Computed values

DFT (PBEsol) predicts that InAl5As2Sb4 (P3m1) has a mean electron mass of 0.07 m_e. DFT-LDA gives Pb3MgSnS5 (I4mm) ((100) biaxial strain, ε∥ = +3%, ε⊥ = 0) (remark: doubtful: the gap is so narrow that the bands may be inverted) a mean electron mass of 0.24 m_e. RPBE predicts that KAl2TaO6 (P4mm) (remark: doubtful: the gap is so narrow that the bands may be inverted) has a mean electron mass of 0.37 m_e. GLLB-SC predicts that Cu4ICl3 (P-43m) (-3% biaxial strain in the (111) plane) has a mean electron mass of 0.27 m_e. r2SCAN+D3(BJ) gives CdHgZn2S4 (P3m1) (at a pressure of 4 GPa) a mean electron mass of 0.15 m_e. r2SCAN meta-GGA predicts that BaSrHf2O6 (Cmmm) has a mean electron mass of 0.49 m_e. DFT (PBEsol) predicts that Al2BN3 (P3m1) (at a pressure of 2 GPa) (remark: doubtful) has a mean electron mass of 0.67 m_e. DFT (PBEsol) gives Ba3Hf2SnO9 (P-3m1) a mean electron mass of 0.69 m_e. WC gives SnSiO4 (Cmmm) a mean electron mass of 0.27 m_e. PBE+D3(BJ) gives W5S6Se4 (Cm) (biaxial ε∥ = -1.6%, (001) plane) (remark: doubtful) a mean electron mass of 0.50 m_e. DFT-LDA predicts that CdAlS2Cl (P2/m) has a mean electron mass of 0.24 m_e. r2SCAN meta-GGA gives InGa5P6 (Cm) a mean electron mass of 0.17 m_e.